Calculated properties

Mo(110) (clean), band of the bend of CH bonded to two C and Co (mixed with the C-C stretch of CH bonded to two C and Co; the 4th highest in wavenumber of 6 such; 2 modes per cell) at the reacting site after the step CoCp(CO)2 → Co(C5H5)(CO)* + CO*, cell area 1.1 nm²
functional: r2SCAN+rVV10
remark: such values missed their lab check in r2SCAN+rVV10; the product may have lower forms
harmonic wave number of the lowest-energy mode in the band: 1001 cm-1
highest harmonic normal-mode frequency within the band: 1012 cm-1

Ho-doped polar orthorhombic HfO2 (Pca2₁) with Ho on 6.25% of cation sites and charge-compensating vacancies on 1.56% of O sites, zero stress, single Hf30Ho2O63 SQS, single domain, axis 1 ∥ long axis, axis 3 ∥ P (fluorite reference)
functional: HSE
remark: not checked against measurements
elastic stiffness coefficient c44 (Voigt notation): 92 GPa
elastic stiffness coefficient c55 (Voigt notation): 79 GPa
elastic stiffness coefficient c66 (Voigt notation): 120 GPa